First-principles data

zinc-blende InP, substitutional silicon impurity at the phosphorus site | r2SCAN+rVV10 | silicon Bader net charge at a total defect charge of 0 -0.41 e | silicon Bader net charge at a total defect charge of -1 -0.45 e
HfZrO4 [Cmmm], substitutional silicon impurity at the zirconium site | r²SCAN (remark: this charge state isn't settled) | silicon Bader net charge at a total defect charge of -1 3.25 e
zinc-blende CdS, substitutional silicon impurity at the sulfur site | r²SCAN (remark: this charge state isn't settled) | silicon Bader net charge at a total defect charge of 0 -0.23 e
α-cristobalite SiO2(101) slab with a surface concentration of 4.9 F atoms per nm², top Si atom (originally bonded to 3 O and 1 F) carrying 1 hfac (the surface has 1 F fewer), 1.63 nm² supercell | r2SCAN+rVV10 | atomic charge of Si from Bader analysis 3.37 e | Σq_Bader over the ligands -0.85 e | outward relaxation of the Si atom 0.02 Å | shortest bond distance from the Si atom to the surface 1.60 Å | number of unbroken bonds between the Si atom and the surface 3
cadmoselite (CdSe), interstitial silicon | r2SCAN+rVV10 (remark: the guest may have taken a host atom's site) | silicon Bader net charge at a total defect charge of +4 2.16 e
trigonal Te, interstitial silicon | r2SCAN+rVV10 (remark: this charge state isn't settled) | silicon Bader net charge at a total defect charge of +4 0.75 e
m-HfO2, substitutional silicon impurity at the hafnium site | r²SCAN | silicon Bader net charge at a total defect charge of +4 3.31 e | silicon Bader net charge at a total defect charge of +3 3.32 e | silicon Bader net charge at a total defect charge of +2 3.31 e | silicon Bader net charge at a total defect charge of 0 3.28 e | silicon Bader net charge at a total defect charge of -1 2.51 e | silicon Bader net charge at a total defect charge of -2 1.83 e
ZnInGaO4 [R3m], substitutional silicon impurity at the gallium site | r²SCAN | silicon Bader net charge at a total defect charge of +1 3.31 e
trigonal YOF, interstitial silicon | r²SCAN (remark: this charge state isn't settled) | silicon Bader net charge at a total defect charge of -3 -0.67 e
c-BN, interstitial silicon | r²SCAN (remark: the guest may have taken a host atom's site; may be far off, from a poor partition) | silicon Bader net charge at a total defect charge of +2 3.23 e | silicon Bader net charge at a total defect charge of 0 3.15 e
zinc-blende GaAs [F-43m], interstitial silicon | r²SCAN | silicon Bader net charge at a total defect charge of +2 0.56 e
In3AlAs4 [P-43m], Si on In's site, an ordered alloy | r2SCAN+rVV10 | silicon Bader net charge at a total defect charge of +1 1.18 e
ferroelectric LiNbO3, substitutional silicon impurity at the oxygen site | r²SCAN | silicon Bader net charge at a total defect charge of +6 3.32 e | silicon Bader net charge at a total defect charge of +4 2.72 e | silicon Bader net charge at a total defect charge of +2 2.03 e | silicon Bader net charge at a total defect charge of 0 1.10 e
tungstenite (WS2) [P63/mmc], substitutional silicon impurity at the tungsten site | r2SCAN+rVV10 | silicon Bader net charge at a total defect charge of -1 2.29 e | silicon Bader net charge at a total defect charge of -2 2.35 e
monoclinic ZrO2 [P21/c], substitutional silicon impurity at the oxygen site, 4e site, 3 Zr + 1 O neighbors, mean distance 2.21 Å | r²SCAN (remark: this charge state isn't settled) | silicon Bader net charge at a total defect charge of -4 -1.42 e
α-SnO [P4/nmm], Si on Sn's site | r2SCAN+rVV10 | silicon Bader net charge at a total defect charge of +1 2.45 e
beta-Ga2O3, substitutional silicon impurity at the oxygen site, Wyckoff letter i, multiplicity 4, bonded to 3 Ga, mean bond length 1.87 Å | r²SCAN | silicon Bader net charge at a total defect charge of +4 3.28 e | silicon Bader net charge at a total defect charge of +2 1.93 e | silicon Bader net charge at a total defect charge of 0 0.64 e
macedonite (PbTiO3), substitutional silicon impurity at the titanium site | r²SCAN (remark: this charge state isn't settled) | silicon Bader net charge at a total defect charge of +2 3.28 e
Si substituting for Ti in a TiN(001)/monoclinic HfO2(010)/TiN(001) stack carrying 3.7 extra O atoms per nm², outermost electrode layer at interface 1, site coordinated by 5 N + 1 O, 9.4×10¹³ cm⁻² | GGA-PBEsol (remark: one site in one model) | net atomic charge of Si from Bader analysis 3.00 e
Si_Mo defect in a free-standing 2H-MoS2 monolayer | HSE (remark: such sites, shapes and spins missed their lab check) | atomic charge of Si by Bader partitioning, total charge -1 2.47 e | net spin magnetic moment (q = -2) 0.0 μ_B | nearest-neighbour Si–S distance in charge state -2 2.30 Å | atomic charge of Si by Bader partitioning, total charge -2 2.47 e
clean GaN(000-1)-2×2 with Ga adatoms, neutral Si atom on Ga's site, 1.05 nm² cell | r2SCAN+rVV10 (remark: the polar slab has an unscreened field; the reference has a trapped carrier, so it depends on that one's depth) | Bader charge of the Si atom (in an adatom's place) 2.21 e | Bader charge of the Si atom (in the second atomic layer) 3.15 e | Bader charge of the Si atom (in the fourth atomic layer) 3.15 e | Bader charge of the Si atom (in the sixth atomic layer) 3.14 e
zinc-blende ZnSe [F-43m], substitutional silicon impurity at the selenium site | r²SCAN | silicon Bader net charge at a total defect charge of +4 0.90 e | silicon Bader net charge at a total defect charge of +2 0.43 e | silicon Bader net charge at a total defect charge of -2 -0.20 e
rhombohedral Sb2Te3 [R-3m], Si on Te's site, on the 3a site with 6 Sb neighbours at a mean 3.17 Å | r2SCAN+rVV10 | silicon Bader net charge at a total defect charge of -2 -0.33 e
Pb2ZrTiO6 [R3m], interstitial silicon | r²SCAN (remark: this charge state isn't settled) | silicon Bader net charge at a total defect charge of +4 3.10 e | silicon Bader net charge at a total defect charge of +2 2.41 e | silicon Bader net charge at a total defect charge of 0 1.42 e